YScInN3 [Imm2], using the YScGaN3 cell parameters | PW91 | calculated lowest direct bandgap 1.740 eV